With r²SCAN, we obtain for an In atom (bonded to 6 O; 2.76 Å from the defect) at interstitial H (charge -1; as H on metal; nearest metals In at 1.7 Å, In at 2.2 Å, In at 2.6 Å, In at 2.8 Å and In at 2.9 Å) in amorphous In2O3 (remark: such values missed their lab check, which had only other elements; a learned potential made the glass; usually not the lowest form at this charge) a ¹¹⁵In NMR quadrupolar coupling parameter C_Q of 143 MHz and a ηQ of 0.72.
Calculations on Li dissolved in Nb4N3 (#139) (rich limits set by the pure elements or spontaneous vacancies, ignoring other compounds) with PBEsol on r2SCAN geometries (remark: the same calculation in r2SCAN missed its lab check) yield an equilibrium activation energy Q for diffusion via Nb vacancies in the Nb-rich limit, measured from its lowest-energy site of 5.66 eV and an activation energy for Nb-vacancy-mediated diffusion at equilibrium under N-rich conditions, referenced to the most stable site of 3.62 eV.
Calculations on interstitial Br in VSi2 (P6222) (Br takes a site of Si and pushes that atom out, under 1 bar of Br2, if no compound forms) with PBEsol on rescaled r2SCAN geometries (remark: not checked against measurements; the lowest interstitial has a host atom off its site, which may take a high barrier to reach; in the undisturbed crystal it would dissolve less, bind to vacancies much more strongly and perhaps move faster) yield a log₁₀ solubility of Br (Br/host atomic ratio) at 100 °C of -106.7, a log₁₀ solubility of Br (Br/host atomic ratio) at 400 °C of -61.2 and a log₁₀ solubility of Br (Br/host atomic ratio) at 800 °C of -40.1.
With binary-encounter-Bethe (BEB) theory on G0W0 levels//ωB97X-D3(BJ), we obtain for gaseous MoCl4(NEtMe) (name: tetrachloro(ethylmethylamido)molybdenum) (remark: not checked against measurements) an electron-impact ionization rate constant (Maxwellian EEDF, Te = 2 eV) of 7.7e-16 m³/s, an electron-impact ionization rate constant (Maxwellian EEDF, Te = 3 eV) of 6.5e-15 m³/s, an electron-impact ionization rate constant (Maxwellian EEDF, Te = 5 eV) of 4.2e-14 m³/s and an electron-impact ionization rate constant (Maxwellian EEDF, Te = 10 eV) of 2.2e-13 m³/s.
With PBEsol ΔSCF on r2SCAN+rVV10 geometries, we obtain for an O atom (in C3H9O4Si; bonded to C and Si; accepting an H bond from O) of the adsorbed product of the step O-SiHMe(OEt)* + O3 → O-SiH(OEt)(OOOMe)* (earlier: SiHMe(OEt)2 binds at O-H and loses OEt as EtOH) on α-cristobalite SiO2(101) with 4.9 single silanols per nm² (coverage 0.61 per nm²) (remark: its lab check passed, but had no case like this; the product may have lower forms) an O 1s binding energy (referenced to the vacuum level of the adsorbate-free surface, calibrated to one measured line) of 538.22 eV and a binding energy offset of the oxygen 1s photoemission peak from the substrate's own peak of 0.28 eV.
With RPBE + transition-state theory with a kT/h prefactor, we obtain for O vacancy near the amorphous Al2O3/amorphous SiO2 interface (0.5 Å into the amorphous SiO2 from interface 1, total charge 0, reaction: the O vacancy + H2 → 2 H on its cations) (remark: one path at one site in one model; not checked against measurements) a log10 of the zero-point-energy-corrected forward reaction frequency in Hz (s⁻¹) at 125 °C of -20.4, a log10 of the zero-point-energy-corrected forward reaction frequency in Hz (s⁻¹) at 400 °C of -6.6, a log10 kr (s⁻¹, ZPE-corrected, T = 125 °C) of -17.9 and a log10 kr (s⁻¹, ZPE-corrected, T = 400 °C) of -5.1.
With r²SCAN, we obtain for an O atom (bonded to 1 In, 1 Ga and 1 Zn; 2.66 Å from the defect) at an O vacancy with one H 2.4 Å away (charge -1; as H on metal; the missing O was bonded to 2 Ga and 1 Zn; the metals nearest to the vacant site are Zn at 1.4 Å, Ga at 1.4 Å, Ga at 2.0 Å, Zn at 3.4 Å and Zn at 3.7 Å) in a-InGaZnO4 (cooling rate 3 K/ps) (remark: such values missed their lab check; a learned potential made the glass; it may ionize in a larger cell; metals trap two of the electrons, and in HSE06 such forms are almost never as stable as charge +1) a ¹⁷O quadrupole coupling constant (C_Q) of 5.32 MHz and a ηQ of 0.78.
Calculations on the reaction AsH3(g) + CH3* → AsH2* + CH4(g) (exchange with a surface group; the molecule's H atom bonds to the surface group's C atom, and the rest of the molecule stays on the surface) at a surface Ga atom on GaAs (110) surface, otherwise clean (a neighbouring As bears H, 1.35 nm² cell) with r2SCAN+rVV10 yield a zero-point correction to Ea from the adsorbed state of -0.07 eV.
Calculations on the aqueous cleavage of the Ge-H bond of GeH2(GeH3)-H (a cluster model of germanium) by F⁻ with NH4⁺ (3 further explicit waters, etchant at 1 mol/L, its parts already together, direct path with no adduct) with LC-ωPBE-D3(BJ)/SMD//B3LYP-D4 (remark: this method missed its lab check; ωB97M-V's barriers for Ge and SiGe are far above those from measured etch rates) yield a Gibbs free energy barrier at 25 °C (largest rise from the reactants or any preceding minimum) of 153.0 kJ/mol and a lg(k/s⁻¹) per bond from Eyring theory at 25 °C and c(preassociated etchant) = 1 mol/L of -14.0.
Calculations on the aqueous cleavage of the Si-Si bond of SiH2(SiH3)-SiH3 (a cluster model of silicon) by HF (2 further explicit waters, etchant at 1 mol/L, associative path) with r2SCAN-D4/SMD//B3LYP-D4 (remark: this method missed its lab check) yield a Gibbs free energy barrier at 25 °C (largest rise from the reactants or any preceding minimum) of 115.5 kJ/mol and a log₁₀(k_TST/s⁻¹) per bond (25 °C, [etchant] = 1 M) of -7.4.
With GGA-PBEsol, we obtain for Ti at the coincidence interface of Mo(110) with Ti(0001) (one solute atom per 1.05 nm², matched at 15:14 surface cells, rotated by 0.4°, Ti strained by 1.4% and -0.6%) (remark: not checked against measurements; an idealized interface, with no sites tried inside the Ti; the partner has distorted; a lower, rearranged form isn't counted) a segregation energy at the preferred site with respect to the substitutional position in bulk Mo (negative = exothermic) of 0.17 eV.
Calculations on interstitial Pd in α-Ga2O3 (R-3c) with DD-RSH-CAM (remark: the guest may have taken a host atom's site) yield a shortest Pd–O separation, defect charge +4 of 1.91 angstrom.
With rev-vdW-DF2, we obtain for OH adsorbed on the bare (111) facet of Ag (coverage 0.87 per nm², intact) a shortest O-Ag bond length between adsorbate and surface of 2.27 angstrom.
Calculations on an O atom (bonded to 3 In and 1 Zn; 3.45 Å from the defect) at an O vacancy (charge 0; the missing O was bonded to 2 In and 1 Zn; nearest metals Zn at 1.7 Å, In at 2.1 Å, In at 2.5 Å, Zn at 2.7 Å and In at 3.0 Å) in amorphous In-Zn-O with In:Zn = 5:1 with LAK on r2SCAN geometries (remark: such values missed their lab check; a learned potential made the glass; it may ionize in a larger cell) yield a ¹⁷O quadrupole coupling constant (C_Q) of 5.21 MHz.
Calculations on an ordered alloy with Nb on 1 of 16 W sites in W (Im-3m) (neutral W15Nb cell of symmetry Pm-3m) with RPBE yield an average lattice constant a (per host unit cell) of 3.202 angstrom.
Calculations on Cd migration by the vacancy mechanism in Zr (P63/mmc) (on Zr's site, paired with a vacancy of Zr) with r²SCAN (remark: this method missed its lab check on differences between solutes) yield a diffusion activation energy at the equilibrium vacancy concentration of 3.04 eV and a Q at fixed vacancy concentration of 0.75 eV.
Calculations on the reaction Mo(CH2CHCH2)Cp(CO)2* → Mo(CH2CHCH2)(CO)2* + (Cp)* on Mo(321) with harmonic transition-state theory on RPBE//rev-vdW-DF2 yield a log10 of the reverse reaction rate per site in s⁻¹ at unit coverages and 300 °C of -8.7 and a log10 of the reaction probability per gas-surface collision at 300 °C of 0.0.
Calculations on O on As's site in Al2SbAs (P-4m2) (an ordered alloy, with the pure elements as reservoirs) with HSE (remark: not checked against measurements) yield an E_form (EF at midgap) of -0.97 eV, a ground-state defect charge for EF − EV = Eg/2 of 1 e, a defect formation energy ΔHD,q (q = +1, EF = EV) of -1.64 eV and a defect formation energy ΔHD,q (q = -1, EF = EV) of -0.14 eV.
Calculations on interstitial hydrogen in amorphous tin zinc oxide (Sn:Zn = 1:2) (154-atom sample no. 1, Fermi level at the conduction band minimum, against ½H2) with r²SCAN (remark: a learned potential made the glass; not checked against measurements) yield a formation energy of the most favorable site in the +1 charge state of -1.32 eV and an energy of formation at the most favourable site (charge -1, only the hydride included at -1) of 0.42 eV.
With r²SCAN, we obtain for an O atom (bonded to 1 Ga and 3 Zn; 2.82 Å from the defect) at an O vacancy holding two H (charge 0; as two H on metals; the missing O was bonded to 2 Ga and 1 Zn; nearest metals Ga at 1.8 Å, Zn at 2.0 Å, Zn at 3.0 Å, Zn at 3.1 Å and Ga at 3.2 Å) in amorphous Ga-Zn-O with Ga:Zn = 1:1 (remark: such values missed their lab check; a learned potential made the glass; includes a lasting rearrangement of the glass) a ¹⁷O quadrupole coupling constant (C_Q) of -2.80 MHz and a ηQ of 0.20.
With rev-vdW-DF2//r2SCAN+rVV10, we obtain for the etch step (*Ge)SiH3 + HCl(g) → *GeH + SiH3Cl(g) (HCl breaking the last Si-Ge back bond) on H-terminated Ge(111) (one H per surface Ge atom) (1.25 nm² cell) (remark: not checked against measurements) a pre-reaction adsorption energy (negative = favorable) of -0.18 eV, an E(separated products) − E(separated reactants) of -0.40 eV, a relative energy of the adsorbed product state (separated reactants = 0) of -0.60 eV and an E_des of the gaseous product of 0.21 eV.
Calculations on the point defect N_B in h-boron nitride (net spin 0 μB at charge 0 and 1 μB at charge -1) with HISS (remark: a lower electronic state was found; the same atoms are lower as another defect; one vibration describes it poorly; from an extrapolated curve; such barriers missed their lab check, and real ones can be far lower) yield an electron capture barrier from Marcus theory (initial charge state 0) of 0.49 eV.
Calculations on the point defect Pt_Al in 2H-aluminium nitride (charge +2, spin 1/2, about Cs symmetry, nucleus: Al with 4 N at 1.86 to 1.95 Å, 3.23 Å from the atom with the most spin, mean of 2 alike) with PBEsol on HSE06 geometries (remark: the isotropic part lacks core polarization) yield a ²⁷Al isotropic hyperfine coupling constant of 16.9 MHz and a ²⁷Al dipolar hyperfine coupling b (A∥ = a_iso + 2b) of 1.84 MHz.
Calculations on the splitting of surface-bound N2O into surface-bound N2 and O on the ruthenium (0001) surface already carrying 1.9 cyclopentadienyl ligands per square nanometer (1.59 nm² cell) with optB88-vdW//rev-vdW-DF2 (remark: the same calculation in rev-vdW-DF2 missed its lab check on clean surfaces' barriers) yield a reaction barrier measured from the adsorbed reactant of 0.10 eV, a reverse barrier height, Eb,rev, from products at infinite separation on the surface of 2.85 eV and a transition-state energy referenced to the vapor-phase reactant of -1.38 eV.
With r2SCAN molecular dynamics, we obtain for one impact of a neutral 25 eV Ar atom on β-Si3N4(0001) terminated by 6.0 NH2 and 6.0 NH per nm², dosed with 2.7 HCl per nm² (incident along the normal, on a line that passes 1.67 Å from Cl 1.9 Å above the top and 1.51 Å from H 0.5 Å above the top, slab at 0 K, depths below the host's highest atom, negative above it) (remark: one trajectory, not a mean) a depth of the impinging particle after 1.2 fs of simulation time of -5.16 angstrom, a depth of the impinging particle after 7.1 fs of simulation time of -4.51 angstrom, a depth of the impinging particle after 13 fs of simulation time of -3.86 angstrom, a depth of the impinging particle after 19 fs of simulation time of -3.22 angstrom, a depth of the impinging particle after 25.2 fs of simulation time of -2.61 angstrom and a depth of the impinging particle after 31.8 fs of simulation time of -2.00 angstrom.
Calculations on a V_O–F complex near the m-HfO2(001)/a-SiO2 interface (0.6 Å into the amorphous SiO2 from interface 1) with HISS (remark: one site in one model; not checked against measurements) yield a passivation reaction energy (negative if exothermic) exchanging atoms with F2 molecules (Fermi level at mid-gap of monoclinic HfO2) of -3.97 eV and a passivation reaction energy (negative if exothermic) from HF, releasing 1/2 H2 (Fermi level at mid-gap of monoclinic HfO2) of -0.93 eV.
With GGA-PBEsol, we obtain for Gd on In's site in zinc-blende InAs (F-43m) (neutral) a gadolinium–arsenic distance for the 4 closest arsenic neighbors of 2.76 angstrom.
With GGA-PBEsol, we obtain for wurtzite ZnS doped with 33.3% Mg on the cation sites (stress-free, one quasi-random Zn32Mg16S48 cell) (remark: not checked against measurements) a thickness-mode electromechanical coupling coefficient kt² of 1.4 %.
With r²SCAN, we obtain for an As vacancy with added N near the interface of Al2O3 on As-terminated In0.5Ga0.5As(001) (1.1 Å into the In0.5Ga0.5As from interface 1, the upper As-terminated (001) face of In0.5Ga0.5As against Al2O3) (remark: one site in one model; shallow levels aren't counted) a charge state stable throughout the band gap of In0.5Ga0.5As of 0.00 e.
With LAK, we obtain for Y on Hf's site in a stack of monoclinic HfO2(010) between TiN(001) electrodes with 7.5 more O per nm² (3.1 Å from the electrode's outer plane at interface 1, in the monoclinic HfO2, at a site bonded to 7 O, 9.4×10¹³ per cm²) (remark: one site in one model; includes a wider rearrangement of the stack; not checked against measurements) an E^f at the electrode EF against elemental hcp Y and hcp Hf of 0.70 eV.
With HSE06 on r2SCAN geometries, we obtain for an O atom (of a hydroxyl; neighbours Zn at 2.06 Å (which has 4 O), Zn at 2.08 Å (4 O), Zn at 2.08 Å (4 O); H at 0.968 Å; 0.97 Å from the defect) at interstitial H (charge -1; as a hydroxyl; nearest metals Zn at 2.4 Å, Zn at 2.6 Å, Zn at 2.6 Å, Zn at 2.6 Å and Zn at 2.7 Å) in amorphous Ga-Zn-O with Ga:Zn = 1:2 (remark: such values missed their lab check; a learned potential made the glass; metals trap two of the electrons, and in HSE06 such forms are almost never as stable as charge +1; includes a lasting rearrangement of the glass) a ¹⁷O quadrupole coupling constant (C_Q) of -6.79 MHz and a ηQ of 0.52.
With RPBE on rescaled rev-vdW-DF2 geometries, we obtain for Si/Ti-terminated Ti5Si3(0001) with one Si atom 2.6 Å below the surface replaced by Ir (remark: the same calculation in rev-vdW-DF2 missed its lab check on pure metals; not fully relaxed) an Ir-for-Si substitution energy vs. solid iridium and silicon of 0.31 eV.